Calculated properties

Calculations on Pt (+3.6% shear, axes [110] and [001]) with PET-OMat-S (machine-learned potential) yield an energy relative to the unstrained cell of 4.838 meV/atom and a shear stress of 2.645 GPa.
With revPBE, we obtain for GaBAs2 (R3m) (-2.25% biaxial strain in the (0001) plane, other dimensions held) an energy relative to the unstrained cell of 12.23 meV/atom and a mean in-plane stress, positive in tension of -4.722 GPa.
With PET-OMAD-S (machine-learned potential), we obtain for B2 PdCu (Pm3̄m, no. 221) (+3% equibiaxial strain in (110)) an energy relative to the unstrained cell of 19.00 meV/atom and a mean in-plane stress, positive in tension of 7.267 GPa.
With LDA, we obtain for BeSO4 (I-4) (+2% biaxial strain in the (001) plane) an energy relative to the unstrained cell of 0.552 meV/atom and a mean in-plane stress, positive in tension of 0.850 GPa.